{"compound": "Ga4InN5", "space_group": "I-4m2, #119", "method": "HSE", "me* [m0]": 0.17}